{"compound": "BuNH2 adsorbed on bare Co(0001)", "system": "molecular adsorption, coverage 1.19 nm⁻²", "method": "rev-vdW-DF2", "d_min(N_ads-Co_surf) [angstrom]": 2.09}